Simulation summary

- monoclinic AlAg2La8 (110) surface (C2/m, no. 12), film 9.8 angstroms in thickness: r²SCAN-L work function 2.7 eV
- La2RhAs2 (P63/mmc), (11-20) surface, 6.4 Å film: hybrid DFT (HSE06) calculated band gap 0.0 eV
- rhombohedral Ti3LiO6 (R3, no. 146), neutral Ti on the Li site, vs. pure elements, 40 atoms/cell: DFT-PBEsol (remark: doubtful) formation energy -0.4 eV
- cubic Fe4MoMg (F-43m, no. 216), neutral H interstitial defect, supercell size: 24 atoms: DFT (r2SCAN) (remark: doubtful) density of states within about 0.4 eV of the Fermi level 0.642 states/eV per atom, spin polarisation near the Fermi level 21.29 %, net spin moment of the cell 32.05 μB, largest spin moment on one atom 2.577 μB
- Sc5AlN6 (Pmmm), neutral O interstitial, 48-atom cell: hybrid DFT (HSE06) calculated widest gap near the Fermi level 1.265 eV, calculated gap between filled and empty levels 1.265 eV
- AlInSe5 (Cc): HSE06+D3 energy of mixing from In2Se5 and Al2Se5 in the Cc structure 8.835 meV/atom
- CaCo2As2 (Cmme), Na substituting for Ca, 1 in 6: DFT-PBEsol density of states within about 0.4 eV of the Fermi level 0.708 states/eV per atom, spin polarisation near the Fermi level 5.84 %, net spin moment of the cell 2.576 μB, largest spin moment on one atom 0.478 μB
- monoclinic Fe2SN3 (Pm, no. 6): PBEsol+DMFT largest lasting moment of a d shell in the paramagnet 0.698 μB, largest instantaneous moment of a d shell 1.687 μB, mass enhancement of the quasiparticles 2.111
- tetragonal Nb5Te4 (I4/m, no. 87): DFT (r2SCAN) density of states within about 0.4 eV of the Fermi level 0.596 states/eV per atom
- rhombohedral La8P3NS3 (R-3m, no. 166), Se at the S position, 1/6 substitution: r²SCAN+SOC (remark: doubtful: it includes the strain energy of another functional's geometry) substitution energy 0.4 eV
- orthorhombic SrBa3Si6 (Amm2, no. 38): hybrid DFT (HSE06) density of states within about 0.4 eV of the Fermi level 0.373 states/eV per atom
- HgAuCu4Sb2S8 (Amm2): PET-OMat-S (machine-learned potential) formation energy -0.1 eV per atom
- tetragonal GaPt5As (P4/mmm, no. 123), neutral vacancy on the As sublattice, supercell size: 28 atoms: DFT-PBEsol density of states within about 0.4 eV of the Fermi level 0.575 states/eV per atom
- hexagonal YSeF (11-20) surface (P63/mmc, no. 194), film 9.9 angstroms in thickness: vdW-DF2 electron affinity 4.5 eV
- tetragonal Y3Te2Se (001) surface (I4/mmm, no. 139), film 9.1 angstroms in thickness: hybrid DFT (HSE06) calculated band gap 0.0 eV
- Cu3Nb2O8 (P-1), (010) surface, 4.8 Å film: DFT (r2SCAN) (remark: not the ground state) net magnetic moment 0.2 μB per atom
- wurtzite-stannite ZnAg2GeS4: hybrid DFT (HSE06) calculated band gap 1.9 eV [lab value: ZnAg2GeS4 (phase not stated): band gap 2.5 eV (powder)]
- tetragonal GaMoTa2 (P4/mmm, no. 123), Al at the Ga position, 1/8 substitution: rev-vdW-DF2 (remark: doubtful: it includes the strain energy of another functional's geometry) substitution energy 0.0 eV
- GeSeTe (P21/m), sheet, 2 layers: optPBE-vdW work function 4.7 eV
- Mg2SiO4 (P-3m1): DD-PBE0 calculated widest gap near the Fermi level 8.656 eV, calculated gap between filled and empty levels 8.656 eV [lab value: Mg2SiO4 (forsterite, Pnma): band gap 8.8 eV]
- U2Pt2In (P42/mnm), (100) surface, 11.1 Å film: DFT (r2SCAN) (remark: doubtful: the cells may differ in a second way, such as a distortion that only some of them made, so their differences needn't come from the stated change) net magnetic moment 0.9 μB per atom
- tetragonal Pt3Fe2Mo (110) surface (P4/mmm, no. 123), film 3.8 angstroms in thickness: hybrid DFT (HSE06) calculated band gap 0.0 eV
- tetragonal PtVNb6 (I4/mmm, no. 139), neutral vanadium on the Nb site (next to 12 Nb, 1 Pt and 1 V), supercell size: 32 atoms: DFT (r2SCAN) density of states within about 0.4 eV of the Fermi level 0.904 states/eV per atom
- tetragonal Cu4La3P4O2 (101) surface (I4/mmm, no. 139), film 7.9 angstroms in thickness: DFT (r2SCAN) density of states within about 0.2 eV of the Fermi level 0.242 states/eV per atom
- tetragonal NbSi4C5 (I-4m2, no. 119), B at the C position (site 2 of 3), 1/25 substitution: vdW-DF2 density of states within about 0.4 eV of the Fermi level 0.280 states/eV per atom
- Mg4ZnIn5 (P-1), neutral Mg interstitial, 30-atom cell: HISS (remark: doubtful: a label or description may not fit the structure that was computed) density of states within about 0.4 eV of the Fermi level 0.316 states/eV per atom
- tetragonal HgCd2S2Te (I-4m2, no. 119), Au at the Cd position, 1/10 substitution: DFT (LDA) (remark: doubtful) net spin moment of the cell 0.001 μB, largest spin moment on one atom 0.000 μB
- Ca3Ta3WN8 (R-3m), C substituting for N (6-fold site), 1 in 16: HSE12s density of states within about 0.4 eV of the Fermi level 0.291 states/eV per atom
- Ba2Pd3AgSb4 (P-4m2), neutral Ba interstitial, 30-atom cell: DFT (r2SCAN) density of states within about 0.4 eV of the Fermi level 0.420 states/eV per atom
- tetragonal MnS (I-4m2, no. 119): DFT (LDA) largest spin moment on one atom 4.235 μB [lab value: MnS (α, Fm-3m): ordered moment 5 μB (for Mn, 4.2 K)]
- orthorhombic Ti6O (100) surface (Cmmm, no. 65), film 8.8 angstroms in thickness: BEEF-vdW (remark: doubtful: it includes the strain energy of another functional's geometry) surface energy 2.0 J/m²
- orthorhombic Cr2VC2 (Cmc21, no. 36): PET-OMat-S (machine-learned potential) transverse speed of sound in a polycrystal 4.654 km/s, elastic Debye temperature 736.6 K